Computed values

1. amorphous form of InGaZnO4, O atom (bonded to 1 In and 2 Ga; 2.83 Å from the defect) at an O vacancy holding two H (charge 0; as two H on metals; the missing O was bonded to 2 In and 1 Ga; nearest metals In at 2.0 Å, Ga at 2.0 Å, In at 2.9 Å, Ga at 3.6 Å and Ga at 3.9 Å): LAK on r²SCAN geometries (remark: such values missed their lab check; a learned potential made the glass; includes a lasting rearrangement of the glass) oxygen-17 quadrupolar coupling C_Q 6.07 MHz